DFT results

Formula; Case; Theory; Remark; Lowest segregation energy relative to the same kind of site in bulk RuAl (negative if bound) [eV]
Ag_Ru substitution at the Σ3 (111)[1-10] STGB in CsCl-type RuAl; 1.62 solute atoms per nm²; DFT (PBEsol); "not checked against measurements; the solute's site lies off the boundary plane"; 0.24